According to DFT-r2SCAN, a substitutional phosphorus impurity at the sulfur site (site 1 of 3) in ordered In3Se1.5S2.5 [R3m] (1/10 substitution) has a lattice constant a of 7.918 Å, a c of 19.83 Å, a mean dopant-site bond length (CN = 4) of 2.576 Å and a volume change per atom of 0.564 %.

According to DFT-PBEsol, Mn3Si [Pmmn] (remark: doubtful) has a total magnetic moment per atom of 0.1 μB/atom.